Computed values

r²SCAN run on polar orthorhombic Hf0.5Zr0.5O2 (space group 29) with cation-site Gd at 6.25% and compensating O vacancies on 1.56% of the O sublattice, (111) thin film, in-plane biaxial strain -3%, one Hf15Zr15Gd2O63 quasirandom supercell, homogeneous ferroelectric switching along the polar/spacer layer-exchange path (remark: not checked against measurements) finished: switching barrier = 34.7 meV per formula unit, energy of the reversed state relative to the start, with the dopants left in place = 22.1 meV per formula unit, spontaneous polarization (half the charge switched along c) = 51.2 μC/cm²
CCSD(T)//ωB97X-D3(BJ) run on the gas-phase ion-pair formation e⁻ + HfF3Cl → HfF2Cl⁺ + F⁻ + e⁻ (remark: not checked against measurements) finished: thermochemical threshold energy at 0 K = 11.54 eV